RaPbZrTiO6 [P4mm] by r2SCAN -> volume 14 Å³ per atom
C11H17NO9Zn [P1] by r²SCAN+rVV10 -> conduction-band density-of-states effective mass 11 mₑ, 300 K effective density of conduction-band states NC 9.2e+20 cm⁻³, energy separation between the two lowest conduction bands 0.09 eV, effective mass (holes) 8.5 mₑ, hole density-of-states effective mass 5.4 mₑ, valence-band effective DOS at 300 K 3.1e+20 cm⁻³
Ba2BiFeO6 [Fm-3m, no. 225] by r²SCAN+U -> volume 14 Å³ per atom
Ni2Ir [I4/mmm, no. 139] by r2SCAN -> net magnetization 0.8 Bohr magnetons per atom
C2H5O3Re [P2_1/c, no. 14] by r²SCAN+rVV10 -> Re 5d electron count per atom (filled states) 4.0, centre of gravity of the occupied Re 5d states with respect to the top of the valence band -3.77 eV, H 1s electron count per atom (filled states) 0.7, centre of gravity of the occupied H 1s states with respect to the top of the valence band -3.58 eV, C 2p electron count per atom (filled states) 3.3, centre of gravity of the occupied C 2p states with respect to the top of the valence band -2.79 eV
LaPt2Au3 [Imm2, no. 44] by r2SCAN -> avg. Bader vol. (La) 19.1 Å3, avg. Bader vol. (Pt) 19.2 Å3, avg. Bader vol. (Au) 19.7 Å3
Ba2Pd5B4 [C2/m, no. 12] by r2SCAN -> avg. Bader vol. (Ba) 24.1 Å3, avg. Bader vol. (Pd) 19.0 Å3, avg. Bader vol. (B) 9.3 Å3
Y3Ru4Ga4 [Immm, no. 71] by r2SCAN -> density of states at the Fermi level 0.57 per eV per atom
Sb(SeO3)2 [R3, no. 146] by r²SCAN+rVV10 -> imaginary part of the dielectric constant due to interband transitions at 3 eV 3.1, imaginary part of the dielectric constant due to interband transitions at 5 eV 2.5
HfTiPd4 [C2/m, no. 12] by r2SCAN -> spectral reflectance R(λ) at 450 nm 48 %, spectral reflectance R(λ) at 550 nm 44 %, spectral reflectance R(λ) at 633 nm 45 %, spectral reflectance R(λ) at 650 nm 45 %
Gd2Cl5 [P2_1/m, no. 11] by r²SCAN+rVV10 shifted to the HSE06 gap -> long-wavelength refractive index 2.22, optical dielectric constant 4.92, index of refraction n for 589 nm light 2.47, optical birefringence (λ → ∞) 0.332, refractive-index anisotropy at 589 nm 1.016, E_onset (direct absorption, α = 1/μm) 1.50 eV
Fr4PtS [P4/mmm, no. 123] by r²SCAN shifted to the HSE06 gap -> n⊥c (λ = 589 nm) 2.43, refractive index nc at 589 nm 2.39
TlAg2HfCl8 [P-1, no. 2] by r²SCAN+rVV10 -> total DOS at the Fermi energy calculated with SOC 0.18 per eV per atom
Er2CuB4O10 [P2_1/c, no. 14] by r2SCAN -> bulk modulus divided by modulus of rigidity 1.72, longitudinal acoustic velocity 7.49 km/s, sound velocity vT (shear mode) 4.29 km/s, average elastic wave velocity vm 4.76 km/s, Debye temperature TD 684 K, minimum phonon thermal conductivity 2.1 W/mK
ZrCuSi [I4/mmm, no. 139] by r2SCAN -> plasma energy ħω_p 4.15 eV, Fermi velocity vF (rms) 5.75 ×10⁵ m/s, ρλ 16.9 ×10⁻¹⁶ Ω m², lowest plasma frequency ωp 3.96 eV, largest principal value of ωp 4.25 eV, resistivity × MFP along the best axis 16.2 ×10⁻¹⁶ Ω m²
orthorhombic PrNiO3 by r²SCAN+U -> average partial charge on praseodymium by Bader partitioning 2.23 e, average partial charge on nickel by Bader partitioning 1.44 e, average partial charge on oxygen by Bader partitioning -1.22 e